First-principles data

Sr3BaO2I4 [Cm]; PBE+D3 (remark: doubtful: it includes the strain energy of another functional's geometry); mixing enthalpy with respect to Ibam Sr2OI2 and Ibam Ba2OI2: 2.705 meV/atom